Calculated properties

| Compound | Symmetry | Method | Result |
|---|---|---|---|
| tetragonal Sc2NiAl8 | P4/mmm, no. 123 | r²SCAN | magnitude of C_Q(Ni) 2.47 MHz; highest-frequency Ni NQR line 1.23 MHz |
| tetragonal LaCuPF | P4/nmm, no. 129 | r²SCAN | magnitude of C_Q(Cu) 1.31 MHz; highest-frequency Cu NQR line 0.656 MHz; principal EFG component V_zz at the P site 0.75 ×10²¹ V/m²; EFG asymmetry (P) 0.00; principal EFG component V_zz at the F site 1.74 ×10²¹ V/m²; EFG asymmetry (F) 0.00 |
| NaLiCaBr4 | Imma | r2SCAN+rVV10 | magnitude of C_Q(Li) 0.038 MHz; highest-frequency Li NQR line 0.021 MHz; principal EFG component V_zz at the Ca site -0.96 ×10²¹ V/m²; EFG asymmetry (Ca) 0.10; magnitude of C_Q(Ca) 0.947 MHz; highest-frequency Ca NQR line 0.203 MHz |
| orthorhombic SrPdAg | Cmcm, no. 63 | r²SCAN | magnitude of C_Q(Pd) 132 MHz; highest-frequency Pd NQR line 36.1 MHz; principal EFG component V_zz at the Ag site 12.1 ×10²¹ V/m²; EFG asymmetry (Ag) 0.19 |
| triclinic BaZr(IO3)6 | P-1, no. 2 | r²SCAN | magnitude of C_Q(Zr) 9.15 MHz; highest-frequency Zr NQR line 2.46 MHz |
| trigonal CaZrIrO6 | P-31c, no. 163 | r²SCAN | magnitude of C_Q(Zr) 26.9 MHz; highest-frequency Zr NQR line 8.08 MHz; principal EFG component V_zz at the O site 7.48 ×10²¹ V/m²; EFG asymmetry (O) 0.15; magnitude of C_Q(O) 4.63 MHz; highest-frequency O NQR line 1.38 MHz |
| KBaMnCl5 | C2/c | r2SCAN+U+rVV10 | magnitude of C_Q(Ba) 55.8 MHz; highest-frequency Ba NQR line 29.9 MHz; principal EFG component V_zz at the Mn site 1.25 ×10²¹ V/m²; EFG asymmetry (Mn) 0.64; magnitude of C_Q(Mn) 10.0 MHz; highest-frequency Mn NQR line 2.81 MHz |
| MgIn2N2 | R-3m | r²SCAN | magnitude of C_Q(In) 207 MHz; highest-frequency In NQR line 34.6 MHz; principal EFG component V_zz at the N site 0.156 ×10²¹ V/m²; EFG asymmetry (N) 0.00; magnitude of C_Q(N) 0.077 MHz; highest-frequency N NQR line 0.058 MHz |